DFT results

chalcopyrite silver aluminium telluride was studied in r2SCAN+rVV10, harmonic, where its softest optical mode frequency at the Γ point (r2SCAN, negative for an unstable mode) equals 29 cm^-1, its r2SCAN wavenumber of the highest optical mode at Γ excluding the non-analytical term equals 318 cm^-1, its ω_min at cell-doubling q-points (r2SCAN, negative if imaginary) equals 27 cm^-1, its phonon ω_min (r2SCAN, negative if imaginary, else 0) equals 0 cm^-1, its max. phonon freq. (r2SCAN) equals 335 cm^-1 and its ⟨ω_ph⟩ (r2SCAN) equals 145 cm^-1.
Within Boltzmann equation in r2SCAN, double perovskite barium indium tantalate is found to have a relative coherence contribution to the lattice thermal conductivity at 300 K (BTE, r2SCAN) of 5.70 %, a r2SCAN Boltzmann-transport lattice thermal conductivity anisotropy (highest/lowest direction) at 300 K of 1.00, a minimum principal component of κ_ph(300 K) from the BTE at the r²SCAN level of 6.63 W/m-K, an average relative linewidth ⟨Γ/ω⟩ at 300 K from the r2SCAN phonon Boltzmann equation of 2.09 % and an average κ_L (r2SCAN, 300 K) of 6.63 W/m-K.